{"formula": "stannite ZnCu₂GeS₄", "sg": "I4̄2m", "case": "zinc vacancy", "xc": "r2SCAN with HSE06 band edges", "remark": "further charges may be stable", "transition level above valence band (-1/-2) [eV]": 0.28, "transition level below conduction band (-1/-2) [eV]": 1.36}
{"formula": "SiS", "sg": "Cmc2₁", "case": "neutral sulfur vacancy, S-rich", "xc": "r2SCAN+rVV10", "unrelaxed formation energy [eV]": 2.99, "change of net moment [μB]": 0.0}